With LDA, we obtain for a rutile hafnium oxide(001) slab (film thickness 6.4 Å) an average nearest-neighbor distance ⟨dNN⟩ of 1.930 Å, an extent of the slab's atomic coordinates along the surface normal of 4.897 Å and a minimum interatomic distance of 1.908 Å. With PBE, we obtain for an AgW₂(112̄0) slab (space group P3̄m1, trigonal) (film thickness 9.3 Å) an average nearest-neighbor distance ⟨dNN⟩ of 2.660 Å, an extent of the slab's atomic coordinates along the surface normal of 7.359 Å and a minimum interatomic distance of 2.657 Å. Calculations on a sheet of WMoTe4 (space group Pmn21) (4 layers) with PBE+D3(BJ) yield an average nearest-neighbor distance ⟨dNN⟩ of 2.740 Å, a z_max − z_min of the atomic positions of 24.46 Å and an average spacing between adjacent layers of 6.771 Å. Calculations on the (110) surface of tetragonal SiS2 (space group I-42d) (9.5 Å film) with PBE yield an average nearest-neighbor distance ⟨dNN⟩ of 2.099 Å, an extent of the slab's atomic coordinates along the surface normal of 9.866 Å and a minimum interatomic distance of 1.955 Å. With PBEsol, we obtain for a CuCoTe₄(001) slab (space group P2₁/c, monoclinic) (film thickness 6.3 Å) an average nearest-neighbor distance ⟨dNN⟩ of 2.520 Å, an extent of the slab's atomic coordinates along the surface normal of 4.913 Å and a minimum interatomic distance of 2.477 Å. With PBE, we obtain for a GaNi₂As(010) slab (space group Pmc2₁, orthorhombic) (film thickness 11.6 Å) an average nearest-neighbor distance ⟨dNN⟩ of 2.340 Å, an extent of the slab's atomic coordinates along the surface normal of 9.909 Å and a minimum interatomic distance of 2.252 Å. With PBEsol, we obtain for an ordered NiGe₀.₅Si₀.₅(110) slab (space group Pmm2, orthorhombic) (film thickness 9.0 Å) an average nearest-neighbor distance ⟨dNN⟩ of 2.321 Å, an extent of the slab's atomic coordinates along the surface normal of 7.132 Å and a minimum interatomic distance of 2.263 Å. With PBEsol, we obtain for the (001) face of silver (Ag) (space group Fm3̄m, cubic) (film thickness 10.1 Å) an average nearest-neighbor distance ⟨dNN⟩ of 2.842 Å, an extent of the slab's atomic coordinates along the surface normal of 8.024 Å and a minimum interatomic distance of 2.836 Å. Calculations on the (001) surface of Mo4GaS8 (space group F-43m) (4.8 Å film) with PBEsol yield an average nearest-neighbor distance ⟨dNN⟩ of 2.300 Å, an extent of the slab's atomic coordinates along the surface normal of 2.803 Å and a minimum interatomic distance of 2.294 Å. With PBE, we obtain for a beta-molybdenum digermanide(110) slab (film thickness 7.1 Å) an average nearest-neighbor distance ⟨dNN⟩ of 2.609 Å, an extent of the slab's atomic coordinates along the surface normal of 4.875 Å and a minimum interatomic distance of 2.566 Å. With PBE, we obtain for an ordered TiSi₁.₅Ge₀.₅(100) slab (space group C2, monoclinic) (film thickness 4.2 Å) an average nearest-neighbor distance ⟨dNN⟩ of 2.467 Å, an extent of the slab's atomic coordinates along the surface normal of 2.524 Å and a minimum interatomic distance of 2.415 Å. With PBEsol, we obtain for an ordered In₀.₅Ga₀.₅P₀.₅As₀.₅(112̄0) slab (space group R3m, rhombohedral) (film thickness 8.1 Å) an average nearest-neighbor distance ⟨dNN⟩ of 2.429 Å, an extent of the slab's atomic coordinates along the surface normal of 7.097 Å and a minimum interatomic distance of 2.351 Å. With LDA, we obtain for the (100) surface of orthorhombic NiGe (space group Pnma) (5.3 Å film) an average nearest-neighbor distance ⟨dNN⟩ of 2.301 Å, an extent of the slab's atomic coordinates along the surface normal of 4.630 Å and a minimum interatomic distance of 2.264 Å. With PBE, we obtain for an ordered CsAuBr₁.₅Cl₁.₅(110) slab (space group Fmm2, orthorhombic) (film thickness 8.0 Å) (remark: doubtful: the k-mesh, or the interpolation on it, may be too coarse) an average nearest-neighbor distance ⟨dNN⟩ of 2.647 Å and a minimum interatomic distance of 2.329 Å. With PBE, we obtain for an AgAu(112̄0) slab (space group P6̄m2, hexagonal) (film thickness 8.8 Å) an average nearest-neighbor distance ⟨dNN⟩ of 2.828 Å, an extent of the slab's atomic coordinates along the surface normal of 7.235 Å and a minimum interatomic distance of 2.768 Å. With PBE+D3(BJ), we obtain for a sheet of CuTe₂Cl (space group P2₁/c, monoclinic) (number of layers: 2) an average nearest-neighbor distance ⟨dNN⟩ of 2.433 Å, a z_max − z_min of the atomic positions of 8.188 Å and an average spacing between adjacent layers of 5.299 Å. With PBE, we obtain for a ZnMg₂O₃(010) slab (space group C2/m, monoclinic) (film thickness 13.6 Å) an average nearest-neighbor distance ⟨dNN⟩ of 2.082 Å, an extent of the slab's atomic coordinates along the surface normal of 11.98 Å and a minimum interatomic distance of 2.007 Å. Calculations on the (001) surface of In2MoO6 (space group P42/mnm) (9.6 Å film) with PBE yield an average nearest-neighbor distance ⟨dNN⟩ of 1.969 Å, an extent of the slab's atomic coordinates along the surface normal of 7.719 Å and a minimum interatomic distance of 1.882 Å. With LDA, we obtain for the (010) surface of CaSn (space group Cmcm) (5.6 Å film) an average nearest-neighbor distance ⟨dNN⟩ of 3.058 Å, an extent of the slab's atomic coordinates along the surface normal of 2.806 Å and a minimum interatomic distance of 2.926 Å. With PBEsol, we obtain for a Cd₃SSeTe(112̄0) slab (space group P3m1, trigonal) (film thickness 8.7 Å) an average nearest-neighbor distance ⟨dNN⟩ of 2.565 Å, an extent of the slab's atomic coordinates along the surface normal of 7.494 Å and a minimum interatomic distance of 2.457 Å. Calculations on a (001) film of SnAuCu (thickness ≈ 13 Å, Pb substituted for the outermost Sn) with PBEsol yield an average nearest-neighbor distance ⟨dNN⟩ of 2.713 Å, a z_max − z_min of the atomic positions of 11.08 Å and a nearest-neighbour distance from a substitution site to the rest of the slab of 2.967 Å. With PBE, we obtain for the (100) surface of LiTiO2 (space group I41/amd) (10.2 Å film) an average nearest-neighbor distance ⟨dNN⟩ of 1.995 Å, an extent of the slab's atomic coordinates along the surface normal of 8.458 Å and a minimum interatomic distance of 1.895 Å. With PBE, we obtain for a VTiSi₄(110) slab (space group F222, orthorhombic) (film thickness 8.1 Å) an average nearest-neighbor distance ⟨dNN⟩ of 2.471 Å, an extent of the slab's atomic coordinates along the surface normal of 7.103 Å and a minimum interatomic distance of 2.416 Å. Calculations on a (110) film of FeNi (parent-cubic {100} orientation, thickness of about 9 Å, with replacement of the outermost iron by manganese) with PBE yield an average nearest-neighbor distance ⟨dNN⟩ of 2.493 Å, a z_max − z_min of the atomic positions of 7.522 Å and a nearest-neighbour distance from a substitution site to the rest of the slab of 2.535 Å. With PBE, we obtain for the (11-20) surface of NiCoPd (space group P3m1) (3.9 Å film) an average nearest-neighbor distance ⟨dNN⟩ of 2.406 Å, an extent of the slab's atomic coordinates along the surface normal of 2.780 Å and a minimum interatomic distance of 2.211 Å. With PBE, we obtain for the (110) face of zirconium disilicide (ZrSi₂) (space group Fddd, orthorhombic) (film thickness 8.8 Å) an average nearest-neighbor distance ⟨dNN⟩ of 2.552 Å, an extent of the slab's atomic coordinates along the surface normal of 7.759 Å and a minimum interatomic distance of 2.407 Å. With rev-vdW-DF2, we obtain for a sheet of α-germanium monosulfide (number of layers: 2) an average nearest-neighbor distance ⟨dNN⟩ of 2.436 Å, a z_max − z_min of the atomic positions of 7.880 Å and an average spacing between adjacent layers of 5.252 Å. With PBEsol, we obtain for an ordered PbS₀.₈Se₀.₂(112̄0) slab (space group R3̄m, rhombohedral) (film thickness 6.3 Å) an average nearest-neighbor distance ⟨dNN⟩ of 2.756 Å, an extent of the slab's atomic coordinates along the surface normal of 4.167 Å and a minimum interatomic distance of 2.646 Å. With PBE+D3(BJ), we obtain for a sheet of ZrSSe (space group P3̄m1, trigonal) (1L nanosheet) an average nearest-neighbor distance ⟨dNN⟩ of 2.604 Å, a z_max − z_min of the atomic positions of 3.050 Å and a unit-cell parameter a of 3.702 Å. With PBE, we obtain for the (010) surface of AuCu3Sn4 (space group C2/m) (10.7 Å film) an average nearest-neighbor distance ⟨dNN⟩ of 2.625 Å, an extent of the slab's atomic coordinates along the surface normal of 8.445 Å and a minimum interatomic distance of 2.553 Å. Calculations on a (0001) film of ScHf3 (about 10 Å thick, with Cd for the outermost Hf) with PBE yield an average nearest-neighbor distance ⟨dNN⟩ of 3.004 Å, a z_max − z_min of the atomic positions of 7.592 Å and a nearest-neighbour distance from a substitution site to the rest of the slab of 3.018 Å. With r²SCAN, we obtain for a ZrGe₂SiO₈(010) slab (space group Cmmm, orthorhombic) (film thickness 9.6 Å) an average nearest-neighbor distance ⟨dNN⟩ of 1.822 Å, an extent of the slab's atomic coordinates along the surface normal of 8.862 Å and a minimum interatomic distance of 1.681 Å.